First-principles data

K2PdC2 (P-3m1, trigonal) was studied in DFT-PBEsol, where its low-frequency dielectric constant equals 11.0. Ga2AlN3 (P6_3mc, hexagonal) (sheared by +2.25% between the [0001] and [11-20] axes) was studied in DFT-PBEsol, where its low-frequency dielectric constant equals 9.8.